Computed values

HSE06+rVV10 on r²SCAN+rVV10 geometries run on one Rh atom on free-standing graphene with a divacancy whose 4 rim atoms are each terminated by one H (remark: not checked against measurements; leaving the opening costs more) finished: barrier to cross the sheet from its most stable binding site = 0.88 eV
r²SCAN+rVV10 run on isolated Zn atom on free-standing monolayer 1H-MoS2 containing a tilt grain boundary of misorientation angle 21.8° made of 5- and 7-membered rings with S-S homoelemental bonds (remark: not checked against measurements; the saddle is unconfirmed) finished: barrier to cross the sheet from its most stable binding site = 0.99 eV